| crystal | space group | case | experiment | method | remark | result |
|---|---|---|---|---|---|---|
| zinc-blende CdTe | No. 216 | - | band gap = 1.56 eV (0 K) | HSE | - | calculated VBM–CBM gap 1.59 eV |
| cubic ZrN | No. 225 | in the unit cell of TiN | - | GGA-PBEsol | without LO-TO splitting | maximum zone-center phonon frequency (no LO-TO splitting) 740 cm⁻¹ |